DFT results

La4ScZn in P4/mmm | r2SCAN meta-GGA | size of the Zn NMR quadrupolar coupling CQ 4.03 MHz | highest nuclear quadrupole resonance frequency of zinc 1.21 MHz
La4P2Cl3 in P-3m1 | r2SCAN+rVV10 | distance between the nearest lanthanum and phosphorus atoms 2.91 angstrom | distance between the nearest lanthanum and chlorine atoms 2.95 angstrom
HfNi2Pt in P4/mmm | r2SCAN meta-GGA (remark: metallic, and in good metals electrons carry most of the heat) | B/G ratio 2.10 | speed of sound (longitudinal) 4.89 km s⁻¹ | S-wave velocity VS 2.64 km s⁻¹ | vm 2.95 km s⁻¹ | Debye temperature θD 366 K | minimum lattice thermal conductivity κ_min 0.98 W m-1 K-1
MnAl2Te4 in I-4 | r2SCAN+rVV10 | Weiss temperature θW -28 K
Lu2Pd2O7 in Fd-3m | r2SCAN meta-GGA | energy above the convex hull 0.0 meV atom⁻¹ | cohesive energy Ec 5.47 eV per atom | density ρ 8.87 g/cc
rubidium (Rb) in I4/mmm | r2SCAN meta-GGA | reflectance at 450 nm 75 % | reflectance at 550 nm 83 % | reflectance at 633 nm 85 % | reflectance at 650 nm 85 %
La2Ag2In in Cmmm | r2SCAN meta-GGA | reflectance at 450 nm 51 % | reflectance at 550 nm 58 % | reflectance at 633 nm 58 % | reflectance at 650 nm 57 %
VPd9Ga2 in P4/mmm | r2SCAN meta-GGA | maximum ρλ over the transport axes 27.3 ×10⁻¹⁶ Ω m²